orthorhombic YCuSnTe2Se (Cmcm) by r2SCAN+rVV10 shifted to the HSE06 gap => theoretical E_onset − E_g 0.44 eV, direct absorption edge (α = 10 μm⁻¹) 2.04 eV, direct absorption coefficient at 589 nm 19 per μm, ideal solar conversion efficiency of a 0.5 micron thick PV cell without phonon-assisted absorption 18.0 %
monoclinic TlBaAsS4 (P21/m) by r2SCAN+rVV10 shifted to the HSE06 gap => theoretical E_onset − E_g 0.50 eV, direct absorption edge (α = 10 μm⁻¹) 3.47 eV, direct absorption coefficient at 589 nm 0.00 per μm, ideal solar conversion efficiency of a 0.5 micron thick PV cell without phonon-assisted absorption 3.9 %